the nitrogen dangling bond backed by one aluminum and two gallium atoms in the vicinity of the Al₂O₃/Al₀.₂₅Ga₀.₇₅N(0001) interface (1.1 Å into the Al0.25Ga0.75N from interface 2, the N face, (000-1), of Al0.25Ga0.75N against Al2O3, total charge +1, reaction: among the atoms of N-H + H on an anion, a step that breaks N-H and O-H and forms N-H and O-H) was studied in HISS + transition-state theory with a kT/h prefactor (remark: one path at one site in one model; a more direct path may be much lower; more than one step, with one saddle converged; not checked against measurements), where its order of magnitude, log10(k/s⁻¹), of the forward rate with zero-point vibrational energy correction at 125 °C equals 3.3, its order of magnitude, log10(k/s⁻¹), of the forward rate with zero-point vibrational energy correction at 400 °C equals 7.5, its log10 k_−1 (k_−1 in s⁻¹, reverse step, ZPE-corrected) at 125 °C equals 3.3 and its log10 k_−1 (k_−1 in s⁻¹, reverse step, ZPE-corrected) at 400 °C equals 7.5.

Within transition-state theory on HSE06-D3(BJ)//r²SCAN+rVV10, the etch step (*Si)2SiF2 + HF(g) + NH3(g) → (*Si)SiF3 + *SiH + NH3(g) (HF breaking the Si-Si back bond, with NH3 as the proton's relay; once the site has reacted with 1 HF) on Si(100)-(2×1):H with one H on each dimer atom (surface area of 1.18 nm² per cell) (remark: r2SCAN+rVV10 missed its lab check on barriers) is found to have a log10 k_ads→TS (s⁻¹) at 25 °C, adsorbed state as reactant of 1.9, a log10 k_ads→TS (s⁻¹) at 250 °C, adsorbed state as reactant of 6.1 and a log10 k_ads→TS (s⁻¹) at 600 °C, adsorbed state as reactant of 8.4.

The ledge along [011] on the (100) surface terminated by the Al layer of RuAl (ruthenium aluminide) (Pm3̄m) (unreconstructed, one layer high, from the vicinal (3 -1 1) surface with terraces 6.3 Å wide, third lowest-energy edge termination in PBEsol at midway chemical potentials, whose least coordinated atom is Al with 7 neighbours, with 1 fewer Al atom per period than the crystal and its terraces would have) was studied in RPBE on rescaled PBEsol geometries (remark: the same calculation in r2SCAN+rVV10 missed its lab check), where its formation energy per step period at the center of the chemical potential range bounded by the pure elements equals 1997 meV, its step line energy at the midpoint of the chemical potential range bounded by the pure elements equals 467.6 meV/Å, its E_step per period (Ru-rich, μ_Ru = μ of pure Ru) equals 1368 meV and its E_step per period (Al-rich, μ_Al = μ of pure Al) equals 2627 meV.

Within PBEsol on HSE06 geometries, an Al substitutional on Ge (Al_Ge) in argutite (germanium dioxide) (charge 0, spin 1/2, about Cs symmetry, nucleus: Ge with 6 O at 1.83 to 2.02 Å, 2.02 Å from the atom with the most spin) is found to have a ⁷³Ge NQCC (eQV_zz/h) of -11.5 MHz and a site spin magnetisation (Voronoi-cell integration) of -0.004 electrons.

Within PBE0-D3(BJ)/SMD//B3LYP-D4, the Si–N bond-breaking reaction between OH⁻ and a cluster mimicking silicon nitride (Si(OH)₃-NH₂) under aqueous conditions (1 further explicit water, etchant at 1 mol/L, associative path) (remark: this method missed its lab check; with so few waters the separated reactants lie too high, so the etchant seems too reactive) is found to have a G(reactant complex) − G(separated reactants) at 25 °C of -21.9 kJ mol⁻¹, a ΔG_TS1 referenced to the separate reactants (Si–O bond making and H transfer, T = 25 °C) of 30.8 kJ mol⁻¹, a Gibbs energy change from the separated reactants to the first intermediate (adduct) at 25 °C of -0.3 kJ mol⁻¹, a Gibbs free energy of the second transition state (H transfer) relative to the separated reactants at 25 °C of 7.5 kJ mol⁻¹, a second-intermediate free energy referenced to the free reactants (adduct, 25 °C) of -4.6 kJ mol⁻¹ and a Gibbs free energy change for forming the third intermediate (adduct) from the isolated reactants at 25 °C of -7.2 kJ mol⁻¹.

Within r²SCAN-D4/SMD//B3LYP-D4 with 12 explicit outer waters, ligand substitution in water (C₄H₄O₅²⁻ + [Ga(H₂O)₆]³⁺ ⇌ [Ga(C₄H₄O₅)(H₂O)₃]⁺ + 3 H₂O) (ligand, in any protonation state: L-malate) (remark: the same calculation in ωB97M-V/SMD missed its lab check; the method's mean absolute error on like measurements is 1.9 log units) is found to have a log10 of the stability constant at 25 °C of 8.7.

wurtzite Al0.67Sc0.33N with Ga on 16.7% of the cation sites ((0001) film at +1% biaxial strain, one quasi-random Al24Sc16Ga8N48 cell, uniform polarization reversal through the layered hexagonal structure) was studied in r²SCAN+rVV10 (remark: this method missed its lab check; real films switch at far lower fields), where its Ec (intrinsic, max. path slope, forward) equals 20.0 MV/cm and its homogeneous-switching coercive field from the path's steepest slope, backward equals 20.0 MV/cm.

Within r²SCAN-D4//ωB97X-D3(BJ), the gas-phase protolysis IrCp(CO)2 + HCl → IrCl(CO)2 + CpH (remark: the same calculation in ωB97M-V missed its lab check on transition metals' reaction enthalpies) is found to have an enthalpy change from reactants to products at 298 K of 83.8 kJ mol⁻¹.

An O atom (bonded to 1 In, 1 Ga and 1 Zn; 3.05 Å from the defect) at interstitial H (charge -1; as H on metal; nearest metals In at 1.8 Å, In at 1.9 Å, In at 2.6 Å, Zn at 3.2 Å and In at 3.6 Å) in amorphous InGaZnO4 (cooled at 270 K/ps) was studied in LAK on r²SCAN geometries (remark: such values missed their lab check; a learned potential made the glass; usually not the lowest form at this charge), where its C_Q(¹⁷O) equals 4.29 MHz.

Within RPBE-D3//r²SCAN+rVV10, N₂H₄ adsorbed on the (0001) face of β-Si₃N₄ carrying 6.0 × 10¹⁴ cm⁻² NH₂ and 6.0 × 10¹⁴ cm⁻² NH (molecularly adsorbed at 0.67 per nm²) (remark: not checked against measurements) is found to have an Ead (negative values indicate attraction to the surface) of -0.42 eV.

Within ωB97M-V//ωB97X-D3(BJ), the gas-phase dissociative electron attachment e⁻ + SiH2(NsBu2) → SiH(NsBu2)⁻ + H (remark: not checked against measurements) is found to have a minimum energy thermochemically required for the reaction at 0 K of 1.98 eV.

An Al atom (in CH3Al; bonded to C, and to 2 O of the surface) of the adsorbed product of the step O-AlMe2* + H → O-AlMe* + CH4 (earlier: AlMe3 monomer binds at O-H and loses Me as CH4) on α-cristobalite SiO₂(101) surface with 4.9 single silanol groups per nm² (adsorption density 0.61 nm⁻²) was studied in HSE06 ΔSCF on r²SCAN+rVV10 geometries (remark: its lab check passed, but had no case like this; its calibration, in a metal, may not carry over; the product may have lower forms), where its BE(Al 2p3/2) relative to E_vac of the surface prior to adsorption (single-line experimental calibration) equals 79.47 eV.